First-principles data

| Formula | Symmetry | Case | Theory | Remark | Result |
|---|---|---|---|---|---|
| ZnInGaO4 | R3m | Li on In's site, ordered model, charge -2, no free-carrier scattering, 1e20 defects/cm³ | r²SCAN + T-matrix and Boltzmann transport | this method missed its lab check on dopants that give free carriers; the defect's scattering is probably a little low; the real, disordered material conducts heat much less well; rough, as an atom is too loosely held to be harmonic | lattice thermal conductivity along the c axis at room temperature 14.8 W m⁻¹ K⁻¹ |
| BN | F-43m, no. 216 | carbon interstitial defect, net charge: -1, unpaired electrons: 1, free-carrier scattering omitted | HSE06 (partly with r²SCAN force constants) + T-matrix and Boltzmann transport | the same calculation in r2SCAN missed its lab check on dopants that give free carriers; the defect's scattering is probably a little low; leaves out scattering by the defect's spin or reorientation; from a small supercell, whose images affect the defect strongly | phonon thermal conductivity at room temperature and a defect density of 1 × 10¹⁷ cm⁻³ 903 W m⁻¹ K⁻¹; lattice thermal conductivity at room temperature for a defect concentration of 1 × 10¹⁸ cm⁻³ 883 W m⁻¹ K⁻¹; 300 K lattice thermal conductivity at a defect density of 1E19 cm-3 749 W m⁻¹ K⁻¹; phonon thermal conductivity at room temperature and a defect density of 1 × 10²⁰ cm⁻³ 419 W m⁻¹ K⁻¹; phononic thermal conductivity at room temperature with 1 × 10²¹ defects per cubic centimetre 167 W m⁻¹ K⁻¹ |
| zinc-blende Ge0.5Si0.5 | - | platinum interstitial defect, ordered host, 1×10²⁰ defects per cm³ in charge state 0 | HSE06 (partly with r²SCAN force constants) + T-matrix and Boltzmann transport | the same calculation in r2SCAN missed its lab check; may not be converged in the phonon mesh; from a small supercell, whose images affect the defect strongly; the real, disordered material conducts heat much less well; rough, as an atom is too loosely held to be harmonic | 300 K lattice thermal conductivity with phonon MFPs boundary-limited to 20 nm 6.95 W m⁻¹ K⁻¹; 300 K lattice thermal conductivity with phonon MFPs boundary-limited to 100 nm 12.2 W m⁻¹ K⁻¹; 300 K lattice thermal conductivity with phonon MFPs boundary-limited to 1000 nm 17.5 W m⁻¹ K⁻¹ |
| wurtzite GaN | P63mc, no. 186 | zinc interstitial defect, isotropic average, with 1e20 neutral defects per cm³ | PBEsol (partly with r²SCAN force constants) + T-matrix and Boltzmann transport | the same calculation in r2SCAN missed its lab check | lattice thermal conductivity κ_L at room temperature with the defect modeled as a massless force-constant perturbation 109 W m⁻¹ K⁻¹ |
| alpha-Ga2O3 | R-3c | interstitial F, charge -1, no free-carrier scattering, averaged over directions | HSE06 (partly with r²SCAN force constants) + T-matrix and Boltzmann transport | the same calculation in r2SCAN missed its lab check on dopants that give free carriers; the defect's scattering is probably a little low | phonon thermal conductivity at room temperature and a defect density of 1 × 10¹⁷ cm⁻³ 14.7 W m⁻¹ K⁻¹; lattice thermal conductivity at room temperature for a defect concentration of 1 × 10¹⁸ cm⁻³ 14.7 W m⁻¹ K⁻¹; 300 K lattice thermal conductivity at a defect density of 1E19 cm-3 14.6 W m⁻¹ K⁻¹; phonon thermal conductivity at room temperature and a defect density of 1 × 10²⁰ cm⁻³ 13.7 W m⁻¹ K⁻¹; phononic thermal conductivity at room temperature with 1 × 10²¹ defects per cubic centimetre 9.80 W m⁻¹ K⁻¹ |
| 4H-SiC | - | substitutional tantalum on the carbon site, 4H structure, tantalum relaxes away from the quasi-cubic carbon site to resemble an interstitial next to a vacancy, net charge +3, 1 × 10^20 defects/cm^3, ignoring scattering by free carriers, mean over all directions | HSE06 (partly with r²SCAN force constants) + T-matrix and Boltzmann transport | the same calculation in r2SCAN missed its lab check on dopants that give free carriers; the defect's scattering is probably a little low; from a small supercell, whose images affect the defect strongly | 300 K lattice thermal conductivity with phonon MFPs boundary-limited to 20 nm 19.4 W m⁻¹ K⁻¹; 300 K lattice thermal conductivity with phonon MFPs boundary-limited to 100 nm 32.3 W m⁻¹ K⁻¹; 300 K lattice thermal conductivity with phonon MFPs boundary-limited to 1000 nm 45.2 W m⁻¹ K⁻¹ |
| rutile GeO2 | - | hydrogen interstitial defect, +1 charge state, 1 × 10²⁰ defects per cm³, excluding scattering by free carriers, isotropic average | r²SCAN + T-matrix and Boltzmann transport | this method missed its lab check on dopants that give free carriers; the defect's scattering is probably a little low | lattice thermal conductivity κ_L at room temperature with the defect modeled as a massless force-constant perturbation 49.1 W m⁻¹ K⁻¹ |
| alpha-Al2O3 | - | iron interstitial defect, +3 charge state with 1 unpaired spin, without phonon-carrier scattering, isotropic average | HSE06 (partly with r²SCAN force constants) + T-matrix and Boltzmann transport | the same calculation in r2SCAN missed its lab check on dopants that give free carriers; the defect's scattering is probably a little low; leaves out scattering by the defect's spin or reorientation | phonon thermal conductivity at room temperature and a defect density of 1 × 10¹⁷ cm⁻³ 37.3 W m⁻¹ K⁻¹; lattice thermal conductivity at room temperature for a defect concentration of 1 × 10¹⁸ cm⁻³ 37.1 W m⁻¹ K⁻¹; 300 K lattice thermal conductivity at a defect density of 1E19 cm-3 35.6 W m⁻¹ K⁻¹; phonon thermal conductivity at room temperature and a defect density of 1 × 10²⁰ cm⁻³ 27.0 W m⁻¹ K⁻¹; phononic thermal conductivity at room temperature with 1 × 10²¹ defects per cubic centimetre 13.2 W m⁻¹ K⁻¹ |
| β-Si3N4 | - | substitutional phosphorus on the nitrogen site, N site (Wyckoff 6h), charge state -2, off-centre P, phonon scattering by free carriers excluded, 1×10²⁰ defects cm⁻³, averaged over directions | PBEsol (partly with r²SCAN force constants) + T-matrix and Boltzmann transport | the same calculation in r2SCAN missed its lab check on dopants that give free carriers; the defect's scattering is probably a little low; this method makes the pure crystal's conductivity far too high | κ_lat at room temperature with the defect modeled as a pure force-constant perturbation 73.8 W m⁻¹ K⁻¹ |
| cubic GaSb | - | substitutional iron on the gallium site, defect conc. 1E20/cm3, q = -1, 4 unpaired e⁻, excl. free-carrier scattering | r²SCAN + T-matrix and Boltzmann transport | this method missed its lab check on dopants that give free carriers; the defect's scattering is probably a little low; leaves out scattering by the defect's spin or reorientation | 300 K lattice thermal conductivity with phonon MFPs boundary-limited to 20 nm 3.98 W m⁻¹ K⁻¹; 300 K lattice thermal conductivity with phonon MFPs boundary-limited to 100 nm 8.39 W m⁻¹ K⁻¹; 300 K lattice thermal conductivity with phonon MFPs boundary-limited to 1000 nm 15.9 W m⁻¹ K⁻¹ |
| zinc-blende InP | F-43m | As on In's site, charge +1, 1 unpaired electron, no free-carrier scattering, 1e20 defects/cm³ | r²SCAN + T-matrix and Boltzmann transport | this method missed its lab check on dopants that give free carriers; leaves out scattering by the defect's spin or reorientation | phonon thermal conductivity at room temperature with the defect's mass mismatch but unchanged force constants 48.2 W m⁻¹ K⁻¹ |
| cubic ZnSe | - | substitutional boron on the selenium site, defect conc. 1E20/cm3, q = -1, 2 unpaired e⁻, excl. free-carrier scattering | PBEsol (partly with r²SCAN force constants) + T-matrix and Boltzmann transport | the same calculation in r2SCAN missed its lab check on dopants that give free carriers; the defect's scattering is probably a little low; leaves out scattering by the defect's spin or reorientation; from a small supercell, whose images affect the defect strongly | κ_lat at room temperature with the defect modeled as a pure force-constant perturbation 14.1 W m⁻¹ K⁻¹ |
| c-Si | - | aluminum interstitial defect, defect charge +2, spin moment 1 μ_B, 1×10²⁰ defects per cm³, phonon-electron scattering not included | r²SCAN + T-matrix and Boltzmann transport | this method missed its lab check on dopants that give free carriers; leaves out scattering by the defect's spin or reorientation | 300 K lattice thermal conductivity with phonon MFPs boundary-limited to 20 nm 14.0 W m⁻¹ K⁻¹; 300 K lattice thermal conductivity with phonon MFPs boundary-limited to 100 nm 29.2 W m⁻¹ K⁻¹; 300 K lattice thermal conductivity with phonon MFPs boundary-limited to 1000 nm 53.9 W m⁻¹ K⁻¹ |
| zinc-blende BP | F-43m, no. 216 | tantalum interstitial defect, q = +1, without phonon-carrier scattering | HSE06 (partly with r²SCAN force constants) + T-matrix and Boltzmann transport | the same calculation in r2SCAN missed its lab check on dopants that give free carriers; from a small supercell, whose images affect the defect strongly | phonon thermal conductivity at room temperature and a defect density of 1 × 10¹⁷ cm⁻³ 523 W m⁻¹ K⁻¹; lattice thermal conductivity at room temperature for a defect concentration of 1 × 10¹⁸ cm⁻³ 447 W m⁻¹ K⁻¹; 300 K lattice thermal conductivity at a defect density of 1E19 cm-3 248 W m⁻¹ K⁻¹; phonon thermal conductivity at room temperature and a defect density of 1 × 10²⁰ cm⁻³ 78.0 W m⁻¹ K⁻¹ |
| AlSb | F-43m, no. 216 | substitutional manganese on the aluminum site, defect charge -1, spin moment 5 μ_B, phonon-electron scattering not included | r²SCAN + T-matrix and Boltzmann transport | this method missed its lab check on dopants that give free carriers; the defect's scattering is probably a little low; leaves out scattering by the defect's spin or reorientation | phonon thermal conductivity at room temperature and a defect density of 1 × 10¹⁷ cm⁻³ 62.7 W m⁻¹ K⁻¹; lattice thermal conductivity at room temperature for a defect concentration of 1 × 10¹⁸ cm⁻³ 61.7 W m⁻¹ K⁻¹; 300 K lattice thermal conductivity at a defect density of 1E19 cm-3 54.3 W m⁻¹ K⁻¹; phonon thermal conductivity at room temperature and a defect density of 1 × 10²⁰ cm⁻³ 31.7 W m⁻¹ K⁻¹; phononic thermal conductivity at room temperature with 1 × 10²¹ defects per cubic centimetre 12.3 W m⁻¹ K⁻¹ |
| wurtzite ZnO | P63mc, no. 186 | substitutional molybdenum on the zinc site, 1×10²⁰ defects per cm³ in the +3 charge state, 1 unpaired spin each, without phonon-carrier scattering, isotropic average | r²SCAN + T-matrix and Boltzmann transport | this method missed its lab check on dopants that give free carriers; leaves out scattering by the defect's spin or reorientation | phonon thermal conductivity at room temperature with the defect's mass mismatch but unchanged force constants 44.9 W m⁻¹ K⁻¹ |
| sphalerite ZnTe | - | substitutional fluorine on the tellurium site, charge state +1, off-center F, free-carrier scattering neglected | HSE06 (partly with r²SCAN force constants) + T-matrix and Boltzmann transport | the same calculation in r2SCAN missed its lab check on dopants that give free carriers; the defect's scattering is probably a little low | phonon thermal conductivity at room temperature and a defect density of 1 × 10¹⁷ cm⁻³ 17.9 W m⁻¹ K⁻¹; lattice thermal conductivity at room temperature for a defect concentration of 1 × 10¹⁸ cm⁻³ 17.4 W m⁻¹ K⁻¹; 300 K lattice thermal conductivity at a defect density of 1E19 cm-3 14.1 W m⁻¹ K⁻¹; phonon thermal conductivity at room temperature and a defect density of 1 × 10²⁰ cm⁻³ 6.80 W m⁻¹ K⁻¹; phononic thermal conductivity at room temperature with 1 × 10²¹ defects per cubic centimetre 2.24 W m⁻¹ K⁻¹ |
| periclase (MgO) | - | substitutional zirconium on the magnesium site, defect charge +1, spin moment 1 μ_B, 1×10²⁰ defects per cm³, phonon-electron scattering not included | HSE06 (partly with r²SCAN force constants) + T-matrix and Boltzmann transport | the same calculation in r2SCAN missed its lab check on dopants that give free carriers; the defect's scattering is probably a little low; leaves out scattering by the defect's spin or reorientation | 300 K lattice thermal conductivity with phonon MFPs boundary-limited to 20 nm 16.1 W m⁻¹ K⁻¹; 300 K lattice thermal conductivity with phonon MFPs boundary-limited to 100 nm 24.1 W m⁻¹ K⁻¹; 300 K lattice thermal conductivity with phonon MFPs boundary-limited to 1000 nm 31.9 W m⁻¹ K⁻¹ |
| wurtzite BeO | P63mc, no. 186 | boron interstitial defect, +3 charge state, 1 × 10²⁰ defects per cm³, excluding scattering by free carriers, isotropic average | r²SCAN + T-matrix and Boltzmann transport | this method missed its lab check on dopants that give free carriers; the defect's scattering is probably a little low | lattice thermal conductivity κ_L at room temperature with the defect modeled as a massless force-constant perturbation 145 W m⁻¹ K⁻¹ |
| 2H-AlN | - | nickel interstitial defect, defect charge +1, spin moment 1 μ_B, 1×10²⁰ defects per cm³, phonon-electron scattering not included | PBEsol (partly with r²SCAN force constants) + T-matrix and Boltzmann transport | the same calculation in r2SCAN missed its lab check on dopants that give free carriers; the defect's scattering is probably a little low; leaves out scattering by the defect's spin or reorientation; sensitive to a small gap between the defect's levels | 300 K lattice thermal conductivity k_⊥c 103 W m⁻¹ K⁻¹; lattice thermal conductivity along the c axis at room temperature 105 W m⁻¹ K⁻¹ |
| monoclinic HfO2 | - | substitutional chromium on the hafnium site, 1 × 10^20 defects per cm^3, each with charge -1 and 3 unpaired electrons, no scattering by free carriers, mean over crystal directions | PBEsol (partly with r²SCAN force constants) + T-matrix and Boltzmann transport | the same calculation in r2SCAN missed its lab check on dopants that give free carriers; the defect's scattering is probably a little low; leaves out scattering by the defect's spin or reorientation; the host's anharmonic force constants fit less well than usual | 300 K lattice thermal conductivity with phonon MFPs boundary-limited to 20 nm 4.89 W m⁻¹ K⁻¹; 300 K lattice thermal conductivity with phonon MFPs boundary-limited to 100 nm 7.57 W m⁻¹ K⁻¹; 300 K lattice thermal conductivity with phonon MFPs boundary-limited to 1000 nm 10.6 W m⁻¹ K⁻¹ |
| ZB GaAs | - | substitutional tungsten on the gallium site, neutral charge state, 1 unpaired electron, defect concentration 1 × 10²⁰ cm⁻³ | r²SCAN + T-matrix and Boltzmann transport | this method missed its lab check; leaves out scattering by the defect's spin or reorientation; rough, as the forces aren't linear in the displacement; the force constants are rough; sensitive to a small gap between the defect's levels | phonon thermal conductivity at room temperature with the defect's mass mismatch but unchanged force constants 26.8 W m⁻¹ K⁻¹; κ_lat at room temperature with the defect modeled as a pure force-constant perturbation 30.9 W m⁻¹ K⁻¹ |
| rutile SnO2 | - | substitutional cobalt on the tin site, neutral charge state, 1 unpaired electron, defect concentration 1 × 10²⁰ cm⁻³ | PBEsol (partly with r²SCAN force constants) + T-matrix and Boltzmann transport | the same calculation in r2SCAN missed its lab check; leaves out scattering by the defect's spin or reorientation; sensitive to a small gap between the defect's levels | 300 K lattice thermal conductivity k_⊥c 28.0 W m⁻¹ K⁻¹; lattice thermal conductivity along the c axis at room temperature 39.1 W m⁻¹ K⁻¹ |